Calculated properties

r2SCAN run on BiMg2InO6 (R3) finished: average total dielectric constant (electronic + ionic) = 11.7, average polar optical phonon (POP) energy = 68 meV, average phonon energy = 44 meV
r2SCAN run on CuBe2GaSe4 (I-42m, tetragonal) finished: average total dielectric constant (electronic + ionic) = 9.2, average polar optical phonon (POP) energy = 46 meV, average phonon energy = 29 meV
r2SCAN run on MgSiAsP (Cc) finished: average total dielectric constant (electronic + ionic) = 10.5, average polar optical phonon (POP) energy = 49 meV, average phonon energy = 32 meV
r2SCAN run on Pt4SeS3 (P-4m2, tetragonal) finished: average total dielectric constant (electronic + ionic) = 14.3, average polar optical phonon (POP) energy = 14 meV, average phonon energy = 28 meV
r2SCAN run on phenacite-type germanium(IV) nitride finished: average total dielectric constant (electronic + ionic) = 9.4, average polar optical phonon (POP) energy = 81 meV, average phonon energy = 59 meV; vs measured: Ge3N4 (phase not stated): static permittivity = 6.5 (film)
r2SCAN run on Ba2InTaO6 (Fm-3m) finished: average total dielectric constant (electronic + ionic) = 25.3, average polar optical phonon (POP) energy = 63 meV, average phonon energy = 36 meV; vs measured: static permittivity = 37.2 (ceramic, microwave frequency)
r2SCAN run on kesterite Ag2ZnSiSe4 finished: average total dielectric constant (electronic + ionic) = 9.8, average polar optical phonon (POP) energy = 25 meV, average phonon energy = 19 meV
r2SCAN run on wurtzite zinc(II) selenide (P63mc, hexagonal) finished: average total dielectric constant (electronic + ionic) = 9.2, average polar optical phonon (POP) energy = 31 meV, average phonon energy = 19 meV; vs measured: ZnSe (F-43m): static permittivity = 9.2 (300 K)
r2SCAN run on MgCd3Te4 (P-43m, cubic) finished: average total dielectric constant (electronic + ionic) = 9.5, average polar optical phonon (POP) energy = 22 meV, average phonon energy = 14 meV
r2SCAN run on cadmium diphosphide (CdP2) (Pna21, orthorhombic) finished: average total dielectric constant (electronic + ionic) = 10.7, average polar optical phonon (POP) energy = 24 meV, average phonon energy = 29 meV
r2SCAN run on HfZrO4 (P21) finished: average total dielectric constant (electronic + ionic) = 23.0, average polar optical phonon (POP) energy = 77 meV, average phonon energy = 46 meV; vs measured: Hf0.5Zr0.5O2 (alloy, Pca21): static permittivity = 33.66 (at 100 kHz, 12 nm ALD ferroelectric film between TiN electrodes, annealed at 500 °C, from butterfly-shaped voltage sweep, capacitance-voltage)
r2SCAN run on scheelite-type BaWO4 (I41/a) finished: average total dielectric constant (electronic + ionic) = 8.6, average polar optical phonon (POP) energy = 39 meV, average phonon energy = 42 meV; vs measured: static permittivity = 8.1 (scheelite, ceramic, at microwave frequency)
r2SCAN run on aluminum monoxycarbide (Al2CO) (R-3m, rhombohedral) finished: average total dielectric constant (electronic + ionic) = 14.4, average polar optical phonon (POP) energy = 93 meV, average phonon energy = 59 meV
r2SCAN run on GaAlN2 (Pmc21, orthorhombic) finished: average total dielectric constant (electronic + ionic) = 8.9, average polar optical phonon (POP) energy = 100 meV, average phonon energy = 59 meV
r2SCAN run on chalcopyrite zinc tin phosphide (I-42d, tetragonal) finished: average total dielectric constant (electronic + ionic) = 12.8, average polar optical phonon (POP) energy = 42 meV, average phonon energy = 27 meV; vs measured: static permittivity = 10 (chalcopyrite, 300 K)
r2SCAN run on wurtz-stannite Cu2CdSiS4 finished: average total dielectric constant (electronic + ionic) = 9.2, average polar optical phonon (POP) energy = 33 meV, average phonon energy = 28 meV
r2SCAN run on MgCdO2 (R-3m, rhombohedral) finished: average total dielectric constant (electronic + ionic) = 14.7, average polar optical phonon (POP) energy = 68 meV, average phonon energy = 37 meV